Computed values

| compound | case | theory | remark | specific resistance [fΩ m²] | R̄ [%] | G/A (Landauer) [×10¹⁵ S/m²] |
|---|---|---|---|---|---|---|
| fcc Rh(111)/N-terminated NaCl-type TaN(111) (7 atomic layers)/fcc Rh(111) stack | listed from the bottom up, matched at 4:3:4 surface cells, strained by up to 0.1%, each crystal's close-packed rows turned from the last one's by 30° then 30°, the two leads aligned | LAK + Landauer transport | the same calculation in r2SCAN missed its lab check on sharp joins of pure metals; an idealized interface; a layer is distorted or partly rebuilt | 19.6 | 97.8 | 0.04977 |